| Compound | Symmetry | Case | Method | Remark | Result |
|---|---|---|---|---|---|
| V2Al3 | P4/m | (100) surface, 9.0 Å film | DFT (LDA) | doubtful: it includes the strain energy of another functional's geometry | surface energy per unit area 2.38 J/m² |
| ThAsS | P4/nmm | (100) surface, 7.9 Å film | DFT-HSE06 | - | IP 4.65 eV |
| HfNi₈ | I4/mmm | (110) slab, 10.7 Å film | DFT-HSE06 | doubtful | work function Φ 4.24 eV |
| SrLi₂AlSe₄ | I222 | - | DFT-PBEsol | - | N(E) within ~0.4 eV of EF 0.693 states/eV per atom |
| HfTa₂WSi₂ | Fmm2 | Ge incorporated on the Si sublattice, 1 in 12 | DFT-HSE06 | - | N(E) within ~0.4 eV of EF 0.445 states/eV per atom |
| Hf₂MoPd | P4/mmm | (110) slab, 9.3 Å film | HISS | - | theoretical energy band gap 0.00 eV |
| alpha-ruthenium triiodide | R3̄ | freestanding sheet, 3 layers | TM | - | theoretical energy band gap 0.00 eV |
| La₃PAs₂ | Immm | (001) slab, 12.9 Å film | WC | doubtful: it includes the strain energy of another functional's geometry | surface energy per unit area 1.21 J/m² |
| Pt₃Si | Pnma | Sb incorporated on the Si sublattice, 1 in 8 | DFT-r2SCAN | - | substitution energy 2.02 eV |
| Zr2Sn3S7Se3 | Cm | sheet, 2 layers | TM | - | EA 5.28 eV |
| IrIn | C2/m | (100) slab, 12.0 Å film | DFT-PBEsol | - | N(E) within ~0.2 eV of EF 0.632 states/eV per atom |
| Bi₆O₈S | R3̄ | Ge incorporated on the Bi sublattice, 16.7% Ge | DFT-HSE06 | - | theoretical largest Eg near the Fermi energy 2.668 eV; theoretical energy of the lowest unoccupied state relative to the highest occupied state 0.000 eV |